Simulation summary

[PBEsol] Al2COSc6 (Fm-3m): volume per atom = 17.0 Å^3/atom
[HSE06+D3(BJ)] AsS2Sc3Se4 (Cm): volume per atom = 21.5 Å^3/atom
[SevenNet-0 (machine-learned potential)] scandium nitride (Sc3N) (P6_3/mcm): volume per atom = 18.3 Å^3/atom
[rev-vdW-DF2] Lu2CuAl3 (P3m1): volume per atom = 19.2 Å^3/atom